First-principles data

[r2SCAN+rVV10] Rh3NiZn4 (P4/mmm), palladium on the nickel site (Pd_Ni), 1/4 substitution (remark: doubtful): density of states within about 0.4 eV of the Fermi level = 0.516 states/eV per atom
[PBEsol] CoGa2 (P21/m): density of states within about 0.4 eV of the Fermi level = 0.416 states/eV per atom
[LDA] CuInSn2 (P4/mmm), gallium on the indium site (Ga_In), Ga doping level: 25% (remark: doubtful: the k-mesh, or the interpolation on it, may be too coarse): density of states within about 0.4 eV of the Fermi level = 0.413 states/eV per atom
[AM05] Ni2GaO4 (I41/amd): density of states within about 0.4 eV of the Fermi level = 0.537 states/eV per atom, spin polarisation near the Fermi level = 66.15 %, largest spin moment on one atom = 1.146 μB